According to DFT-PBE, CrFe2Ni in P4mm has an enthalpy of formation of 0.06 eV per atom.